| formula | symmetry | system | theory | remark | energy relative to the parallel start [meV per Mn atom] |
|---|---|---|---|---|---|
| MnRhAsO | Pmmn, #59 | up-up-down-down magnetic structure | DFT-LDA | doubtful | -41.29 |
| Mn4Ir3PtSn4 | P-43m | spins up-up-down-down | r2SCAN meta-GGA | doubtful | -77.40 |
| manganese carbide (Mn₂C) | Pnnm, #58 | 90° spin spiral | DFT-LDA | doubtful | -0.001 |
| Cu₂MnSbS₄ | Fmm2, #42 | up-up-down spin configuration | GGA-PBEsol | doubtful | 45.83 |
| barium lead manganese oxide (Ba₂PbMnO₆) | P3̄m1, #164 | up-up-down spin configuration | LDA+U | doubtful | -11.70 |
| intermetallic Mn₂RuSn | F4̄3m, #216 | up-up-down-down magnetic structure | r2SCAN meta-GGA | doubtful | 34.87 |
| intermetallic TiMnRuAl | F4̄3m, #216 | up-up-down-down magnetic structure | BLYP | doubtful: it includes the strain energy of another functional's geometry | 66.98 |
| intermetallic ZrMn₄In | F4̄3m, #216 | tetrahedral spin order | DFT-LDA | doubtful | -0.009 |